Calculated properties

When YPd14In in P4/mmm is calculated with r²SCAN, the absorption of a small sphere in water (400 to 700 nm) is 19 μm²/μm³ and the absorption of a small sphere in water (700 to 1350 nm) is 4.2 μm²/μm³.

We ran r²SCAN on the calcium iridium germanide Ca2Ir3Ge in #166 and found that its absorption of a small sphere in water (400 to 700 nm) is 19 μm²/μm³ and its absorption of a small sphere in water (700 to 1350 nm) is 3.6 μm²/μm³.

When Ti2Ir intermetallic in #139 is calculated with r²SCAN, the absorption of a small sphere in water (400 to 700 nm) is 10 μm²/μm³ and the absorption of a small sphere in water (700 to 1350 nm) is 3.4 μm²/μm³.

When Y6In5Al in Cmmm is calculated with r²SCAN, the absorption of a small sphere in water (400 to 700 nm) is 14 μm²/μm³ and the absorption of a small sphere in water (700 to 1350 nm) is 3.4 μm²/μm³.

When Sc2Ru5InSi2 in P4/mbm is calculated with r²SCAN, the absorption of a small sphere in water (400 to 700 nm) is 10 μm²/μm³ and the absorption of a small sphere in water (700 to 1350 nm) is 6.9 μm²/μm³.

When the protactinium copper silicide PaCu4Si3 in #123 is calculated with r²SCAN, the absorption of a small sphere in water (400 to 700 nm) is 17 μm²/μm³ and the absorption of a small sphere in water (700 to 1350 nm) is 4.6 μm²/μm³.

When the barium aluminum tin oxide Ba3AlSn2O9 in #164 is calculated with r²SCAN, the absorption of a small sphere in water (400 to 700 nm) is 0.78 μm²/μm³ and the absorption of a small sphere in water (700 to 1350 nm) is 4.8 μm²/μm³.

When MgSn3 in I4/mmm is calculated with r²SCAN, the absorption of a small sphere in water (400 to 700 nm) is 4.6 μm²/μm³ and the absorption of a small sphere in water (700 to 1350 nm) is 1.6 μm²/μm³.

When Rh5Ir intermetallic in #123 is calculated with r²SCAN, the absorption of a small sphere in water (400 to 700 nm) is 6.3 μm²/μm³ and the absorption of a small sphere in water (700 to 1350 nm) is 1.5 μm²/μm³.

When ScZrTi2N4 in P2/m is calculated with r²SCAN, the absorption of a small sphere in water (400 to 700 nm) is 43 μm²/μm³ and the absorption of a small sphere in water (700 to 1350 nm) is 3.2 μm²/μm³.

We ran r²SCAN on the lithium scandium germanide LiScGe in #189 and found that its absorption of a small sphere in water (400 to 700 nm) is 14 μm²/μm³ and its absorption of a small sphere in water (700 to 1350 nm) is 3.3 μm²/μm³.

We ran r²SCAN on TiNiSi-type PdYbSb and found that its absorption of a small sphere in water (400 to 700 nm) is 14 μm²/μm³ and its absorption of a small sphere in water (700 to 1350 nm) is 10 μm²/μm³.

We ran r²SCAN on Sr3PdAu2 intermetallic in #65 and found that its absorption of a small sphere in water (400 to 700 nm) is 32 μm²/μm³ and its absorption of a small sphere in water (700 to 1350 nm) is 11 μm²/μm³.

When HfCoPdZn intermetallic in #216 is calculated with r²SCAN, the absorption of a small sphere in water (400 to 700 nm) is 18 μm²/μm³ and the absorption of a small sphere in water (700 to 1350 nm) is 5.7 μm²/μm³.

We ran r²SCAN on NiCuZnGa intermetallic in #99 and found that its absorption of a small sphere in water (400 to 700 nm) is 23 μm²/μm³ and its absorption of a small sphere in water (700 to 1350 nm) is 4.2 μm²/μm³.

We ran r²SCAN on the hafnium nickel germanide Hf6NiGe2 in #189 and found that its absorption of a small sphere in water (400 to 700 nm) is 15 μm²/μm³ and its absorption of a small sphere in water (700 to 1350 nm) is 5.3 μm²/μm³.

We ran r²SCAN on Hf3Au4 intermetallic in #139 and found that its absorption of a small sphere in water (400 to 700 nm) is 11 μm²/μm³ and its absorption of a small sphere in water (700 to 1350 nm) is 5.2 μm²/μm³.

When ScZr8 in I4/mmm is calculated with r²SCAN, the absorption of a small sphere in water (400 to 700 nm) is 16 μm²/μm³ and the absorption of a small sphere in water (700 to 1350 nm) is 4.9 μm²/μm³.

We ran r²SCAN on AgAu8Ga2 intermetallic in #12 and found that its absorption of a small sphere in water (400 to 700 nm) is 22 μm²/μm³ and its absorption of a small sphere in water (700 to 1350 nm) is 2.3 μm²/μm³.

We ran r²SCAN on Sr2Ir3PdSi4 in P-4m2 and found that its absorption of a small sphere in water (400 to 700 nm) is 27 μm²/μm³ and its absorption of a small sphere in water (700 to 1350 nm) is 4.4 μm²/μm³.

When the lithium tin bromide LiSn2Br6 in #58 is calculated with r2SCAN+rVV10, the absorption of a small sphere in water (400 to 700 nm) is 2.6 μm²/μm³ and the absorption of a small sphere in water (700 to 1350 nm) is 2.8 μm²/μm³.

We ran r²SCAN on Sr3Ir2Zn4 intermetallic in #12 and found that its absorption of a small sphere in water (400 to 700 nm) is 20 μm²/μm³ and its absorption of a small sphere in water (700 to 1350 nm) is 6.7 μm²/μm³.

When Sr2AgSn3 in Pmm2 is calculated with r²SCAN, the absorption of a small sphere in water (400 to 700 nm) is 12 μm²/μm³ and the absorption of a small sphere in water (700 to 1350 nm) is 7.3 μm²/μm³.

When Mg8PdAu2 intermetallic in #12 is calculated with r²SCAN, the absorption of a small sphere in water (400 to 700 nm) is 16 μm²/μm³ and the absorption of a small sphere in water (700 to 1350 nm) is 3.2 μm²/μm³.